{"formula": "cubic VCo₃", "sg": "Pm3̄m", "xc": "HSE03", "density of states within about 0.4 eV of the Fermi level [states/eV per atom]": 0.408}